trigonal InSc2N3 (space group P-3m1, No. 164), in the Sc2GaN3 lattice
functional: HSE06
calculated minimum direct band gap: 3.399 eV